Computed values

Al1 As3 In2 (100) surface (#44), film thickness 6.3 Å by PBEsol → surface formation energy 0.67 J m⁻²
Mo1 W1 (010) surface (#65), film thickness 4.4 Å by rev-vdW-DF2 → surface formation energy 3.22 J m⁻²